Computed values

## LaIrPtGa₅ (Imm2, No. 44)
r²SCAN results
elastic stiffness C44: 38.9 GPa
elastic stiffness C55: 36.8 GPa
elastic stiffness C66: 57.0 GPa